Task: estimate the HSE06 ΔSCF on r2SCAN+rVV10 geometries result for a C atom (in C5H8O2; bonded to H and 2 C) of reacted acetylacetone (enol) (turned into C6H11O2 (with CH3 from the slab, on Si)) on amorphous SiO2 (OSiMe3: 2.1 nm⁻², OH: 2.1 nm⁻²) (areal coverage of 0.69 per square nanometer) (remark: its lab check passed, but had no case like this; one small patch, and a learned potential made the glass; the surface is metastable, as it has a lower form; other products may be lower).
Answer: EB(C 1s) (adsorbate-free surface E_vac = 0, calibrated to one experimental line) 288.79 eV

Task: estimate the r2SCAN ΔSCF on r2SCAN+rVV10 geometries result for a C atom (in C4F4; bonded to 2 F and C, and to O of the surface) of reacted hexafluorobutadiene (split into C4F4 (on Hf and O) and 2 × F (on Hf)) on clean (001)-oriented monoclinic HfO2 surface (areal coverage of 0.95 per square nanometer) (remark: its lab check passed, but had no case like this; the surface is metastable, as it has a lower form; other products may be lower; less sure, as electrons probably drifted into a level that the hole pulls down).
Answer: EB(C 1s) (adsorbate-free surface E_vac = 0, calibrated to one experimental line) 296.54 eV